Calculated properties

a 4-atom Au cluster on hydroxylated monoclinic HfO2(-111), with 2.3 terminal OH and 2.3 bridging OH per nm², unreacted with the surface by DFT (PBEsol) (remark: the same calculation in r2SCAN+rVV10 missed its lab check) -> total energy difference, heaped or upright configuration minus flat-lying configuration 0.48 eV
Si, gold substitutional adjacent to fluorine in an interstitial position, in its lowest form at each charge by DD-r²SCAN (remark: the spin is unsure) -> P$_{min}$ (q = 0), lowest principal value of the elastic dipole tensor P$_{ij}$ (P > 0 for expansion) 5.0 eV, P$_{2}$ (q = 0), elastic dipole tensor eigenvalue with P$_{1}$ ≤ P$_{2}$ ≤ P$_{3}$ (positive for expansion) 5.7 eV, elastic dipole tensor, max. principal value (q = 0, > 0 for expansion) 19.3 eV
beta-Si$_{3}$N$_{4}$, titanium-on-silicon substitution adjacent to hydrogen in an interstitial position, net spin 1 μB at charge 0 and 0 μB at charge -1, in a metastable form at charge 0 by r2SCAN meta-GGA (remark: a lower electronic state was found; from an extrapolated curve; such values missed their lab check) -> relaxation energy in charge state 0, from the equilibrium geometry of charge state -1 1.43 eV
gallium zinc oxide (amorphous, 2 Ga per 1 Zn), O atom (neighbours Ga at 1.84 Å (which has 5 O), Ga at 1.86 Å (4 O), Ga at 1.96 Å (3 O); 2.85 Å from the defect) at an O vacancy (charge 0; the missing O was bonded to 3 Ga; nearest metals Ga at 1.5 Å, Ga at 1.9 Å, Ga at 2.2 Å, Ga at 3.1 Å and Zn at 3.4 Å) by HSE06 on r²SCAN geometries (remark: such values missed their lab check; a learned potential made the glass; includes a lasting rearrangement of the glass) -> electric quadrupole coupling constant C_Q of the O-17 nucleus 6.28 MHz, asymmetry η$_{Q}$ of the quadrupole coupling tensor 0.16
Si0.5Ge0.5(100)-(2×1), with one Cl on each dimer atom, etch step (*Ge)(*Si)GeCl2 + H(g) → (*Ge)GeHCl2 + *Si• (H• breaking the Ge-Si back bond, from the Ge side; once the site has reacted with 1 Cl2), at a site with one Ge that starts bonded to Cl at 2.18, Cl at 2.27, Si at 2.44 and Ge at 2.52 Å, whose 2.44 Å bond breaks, 1.22 nm² cell by r²SCAN+rVV10 (remark: not checked against measurements; includes the strain of a crowded layer; one random arrangement of the alloy) -> reactant adsorption energy (negative if bound) -0.06 eV, relative energy of the product (separated reactants = 0) -1.45 eV, ΔE$_{rxn}$ (separated reactants → product, best site found) -2.05 eV
Hf$_{0.5}$Zr$_{0.5}$O$_{2}$:Lu (6.25 cat%) in the monoclinic P21/c phase with compensating V_O on 1.56% of sites, clamped to the polar phase's (111) plane at 0% biaxial strain, in its own lowest orientation, one quasi-random Hf15Zr15Lu2O63 cell by HSE06 on r²SCAN+rVV10 geometries (remark: not checked against measurements; the monoclinic phase is strongly distorted) -> ΔE$_{HOMO}$ relative to the polar Pca2_1 film, aligned at the anions -0.13 eV, ΔE$_{CBM}$ vs polar Pca21 film (anion alignment) 0.22 eV
zinc-blende-type ZnO alloyed with Li and In at cation fractions of 25% and 25%, respectively, stress-free, one quasi-random Zn24Li12In12O48 cell by DFT-LDA (remark: not checked against measurements) -> total energy difference with respect to the wurtzite phase 35.9 meV per formula unit
Al8SbAs7 in F-43m, Br on Sb's site, an ordered alloy by r2SCAN meta-GGA -> Bader charge on Br for defect charge state q = +2 -0.91 e, Bader charge on Br for defect charge state q = 0 -0.89 e
CdTe, antimony-on-cadmium substitution, net spin 1 μB at charge +2 and 0 μB at charge +1 by r2SCAN meta-GGA (remark: one charge would lose its carrier to a band) -> ΔQ (+2/+1) 2.88 amu^½ Å, largest atomic displacement between the +2 and +1 charge states 0.09 Å
4H-SiC in P63mc, C on Si's site next to Cl on C's site, 4H polytype, charge +2, spin 1/2, on the hexagonal site of Si and the quasi-cubic site of C, about Cs symmetry, nucleus: Si with 4 C at 1.87 to 1.91 Å, 2.61 Å from the atom with the most spin, mean of 2 alike by DD-PBE0 on HSE06 geometries (remark: the isotropic part lacks core polarization) -> Fermi-contact hyperfine coupling a for silicon-29 -54.5 MHz, axial component b of the ²⁹Si hyperfine tensor (A∥ = a + 2b) -3.37 MHz
α-cristobalite SiO$_{2}$(101) surface with 4.9 single silanols/nm², etch step (*O)SiF(CH3)2 + HF(g) + NH3(g) → *OH + NH3(g) + SiF2(CH3)2(g) (HF breaking the last Si-O back bond, with NH3 as the proton's relay), 1.63 nm² cell by HSE06-D3(BJ)//r²SCAN+rVV10 with a CCSD(T) cluster correction (remark: r2SCAN+rVV10 missed its lab check on barriers; a barrierless path may exist; a higher saddle may lie on the way; a proton is already shared or passed in the adsorbed state) -> forward barrier from the adsorbed state 1.01 eV, effective activation energy E$_{a}$,eff (largest rise from any state to any subsequent state, desorption included) 1.67 eV
transition state for the gas-phase ligand-exchange reaction Nb(CH$_{3}$)$_{3}$Cl$_{2}$ + Zn(C$_{2}$H$_{5}$)$_{2}$ → Nb(C$_{2}$H$_{5}$)(CH$_{3}$)$_{3}$Cl + Zn(C$_{2}$H$_{5}$)Cl, singlet path by ωB97X-D3(BJ) -> Mayer bond order of the additional C–Zn bond between the two reactants 0.27, Σq_Hirshfeld (atoms of reactant 1) -0.07 e
amorphous In-Zn oxide (In:Zn = 1:1), O atom (neighbours Zn at 1.92 Å (which has 4 O), Zn at 2.00 Å (5 O), In at 2.09 Å (5 O), Zn at 2.16 Å (6 O)), defect-free, quenched sample 6, 1 eV broadening, energy scale calibrated to ZnO's measured peak by r²SCAN with a full core hole (remark: such values missed their lab check; a learned potential made the glass) -> O K-edge absorption threshold (taken at a cross-section of 0.25 Mb) 532.14 eV, spectral centroid E$_{c}$ of the oxygen K-edge absorption in the range 528 to 548 eV 538.30 eV, energy of the 1st of 2 peaks in the oxygen K-edge X-ray absorption spectrum 535.2 eV, E$_{peak}$ (O K-edge XAS, 2nd of 2 peaks) 537.6 eV
the gas-phase oxidative addition Mo(CO)5 + HBr → MoHBr(CO)5 by ωB97X-D3(BJ) -> q$_{Hirshfeld}$(Mo) in the first reactant 0.27 e, internuclear distance of the reacting Br–H bond in the second reactant 1.42 Å, MBO(Br–H) for the reacting bond in the second reactant 0.99, charge on the bromine centre in the second reactant by Hirshfeld partitioning -0.10 e
additional S atom in a-TiN, mean over cells, no tunneling by RPBE + harmonic transition-state theory on rescaled r²SCAN geometries and vibrations (remark: not checked against measurements; a site's energy may be too low, if the glass itself settled; a most stable site has a host atom moved to another place, and a lower one may have been missed; an unconverged hop may be higher; one hop may have a higher saddle; mostly host atoms move at a saddle, so the prefactor is poor; for H in metallic glasses such barriers are mostly above the measured ones; a learned potential made the glass; may be off by several orders of magnitude) -> log10 of the diffusion coefficient in m²/s at 25 °C -83.6, log10 of the diffusion coefficient in m²/s at 100 °C -68.2, log10 of the diffusion coefficient in m²/s at 400 °C -40.9
Cd-substituted wurtzite ZnO (25% cation-site substitution), (0001) film at +2% biaxial strain, one quasi-random Zn36Cd12O48 cell, uniform polarization reversal through the layered hexagonal structure by r²SCAN+rVV10 (remark: not checked against measurements) -> energy barrier for polarization reversal 136.2 meV per formula unit, energy of the switched state relative to the initial state, with the dopant sites unchanged 0.8 meV per formula unit, P$_{s}$ = ΔP/2 along the c axis 69.5 μC/cm²